Within HSE06, an O vacancy near the interface of amorphous ZrO2 on amorphous SiO2 (2.7 Å into the amorphous ZrO2 from interface 1, at a site bonded to 3 Zr) (remark: one site in one model; the glass itself may hold the carrier; includes a wider rearrangement of the stack; not converged with the cell's size; a lower structure may be missing; this method missed its lab check) is found to have a (+2/+1) charge transition level above the a-ZrO2 VBM of 4.42 eV, a conduction band minimum of amorphous ZrO2 minus the (+2/+1) charge transition level of 0.64 eV, a (+2/+1) charge transition level above the a-SiO2 VBM of 5.15 eV and a conduction band minimum of amorphous SiO2 minus the (+2/+1) charge transition level of 2.32 eV.

interstitial H near the interface of amorphous ZrO2 on amorphous Al2O3 (2.7 Å into the amorphous Al2O3 from interface 1, bonded to 1 O at charge +1, bonded to 1 Al at charge -1) was studied in TASK (remark: one site in one model; one charge is only metastable; the same calculation in HSE06 missed its lab check), where its (+1/0) charge transition level above the a-ZrO2 VBM equals 5.44 eV.